Computed values

formula & space group & system & functional & remark & ΔHf [eV/atom] & measured \\
\hline
ordered In0.5Al0.5Cl3 & No. 5 & 2D sheet, 1 layer & MACE-MPA-0+D3(BJ) (machine-learned potential) & - & -1.48 & - \\
Ca2AsH & P4/nmm & - & r2SCAN+D3(BJ) & - & -1.16 & - \\
TiNbAl3Pt3 & Pmm2 & - & PET-OMAD-S (machine-learned potential) & - & -0.65 & - \\
Sr4RuGaO8 & Cmmm & - & BEEF-vdW & not the ground state & -2.35 & - \\
CaPdO3 & No. 63 & - & MS2 & - & -1.74 & - \\
Ti3B3N & No. 63 & - & r2SCAN meta-GGA & - & -1.30 & - \\
SrCa2Cu3O6 & No. 12 & - & SevenNet-0 (machine-learned potential) & - & -1.78 & - \\
K2In3 & No. 139 & - & DFT (PBEsol) & - & -0.13 & - \\
Co3Ag2Cu2 & No. 107 & - & r2SCAN meta-GGA & doubtful: it includes the strain energy of another functional's geometry & 0.24 & - \\
SrCaNF & No. 160 & - & r2SCAN meta-GGA & - & -2.15 & - \\
ScSbSe3 & P21/m & - & PET-OMat-S+D3(BJ) (machine-learned potential) & - & -0.98 & - \\
NbRu3Ni2Al4 & No. 38 & - & r2SCAN-L & doubtful: it includes the strain energy of another functional's geometry & -0.61 & - \\
Li4Cd4TiAg & No. 83 & - & DFT (PBEsol) & - & -0.05 & - \\
HgAl2SnO6 & No. 148 & - & DFT-LDA & doubtful: it includes the strain energy of another functional's geometry & -2.27 & - \\
TiCoNiZn & No. 119 & - & PET-OMat-S (machine-learned potential) & - & -0.36 & - \\
Mg4Pd3In & No. 123 & - & r2SCAN meta-GGA & - & -0.58 & - \\
Ge5Si & No. 11 & - & MACE-MPA-0 (machine-learned potential) & - & 0.01 & - \\
alpha-NiMoO4 & C2/m & - & WC & doubtful: it includes the strain energy of another functional's geometry & -1.59 & formation enthalpy = -251.3 kcal/mol, or -1.816 eV/atom (298 K) \\
Y6SiTe3S2 & C2/m & - & HSE06 hybrid DFT & doubtful: it includes the strain energy of another functional's geometry & -1.73 & - \\
CsMgKTe2 & No. 12 & - & DFT (PBEsol) & - & -0.98 & - \\
MgZrIrAl & No. 216 & - & vdW-DF-cx & doubtful: it includes the strain energy of another functional's geometry & -0.65 & - \\
ordered Sn0.25Ge0.75Se2 & No. 5 & - & DFT (PBEsol) & - & -0.23 & - \\
BaCuBi & No. 109 & - & r2SCAN meta-GGA & - & -0.64 & - \\
V12IrRh3 & Fm-3 & - & DFT (PBEsol) & - & -0.38 & - \\
FeRu2Co5Ni2 & No. 8 & - & DFT (PBEsol) & - & 0.10 & - \\
ZrNbVGe6 & No. 3 & - & DFT (PBEsol) & - & -0.43 & - \\
WVO4 & P-421m & - & DFT-LDA & doubtful: it includes the strain energy of another functional's geometry & -2.59 & - \\
PbBrI & No. 189 & - & r2SCAN-L & - & -1.01 & - \\
HgZn2S3 & No. 36 & - & DFT (PBEsol) & - & -0.60 & - \\
TlHfS2Cl & No. 11 & - & r2SCAN meta-GGA & - & -1.57 & - \\
HfZr4Zn & No. 123 & - & SOGGA & doubtful: it includes the strain energy of another functional's geometry & -0.05 & - \\
Ba2CaF6 & Immm & - & r2SCAN meta-GGA & - & -4.16 & - \\